{"formula": "am-InGaZnO4", "case": "O atom (bonded to 1 Ga and 2 Zn; 2.93 Å from the defect) at interstitial H (charge -1; as H on metal; nearest metals Zn at 1.7 Å, Zn at 1.7 Å, In at 2.6 Å, Ga at 3.3 Å and Zn at 3.3 Å)", "xc": "r2SCAN meta-GGA", "remark": "not checked against measurements; a learned potential made the glass; usually not the lowest form at this charge; without the cell's charged background, about 0.2 eV higher per unit of positive charge; with the core hole its sign may differ", "initial-state O 1s binding-energy shift (relative to its element's mean in the defect-free film) [eV]": -0.46, "initial-state O 1s binding-energy shift (relative to the same atom without the defect) [eV]": -0.08}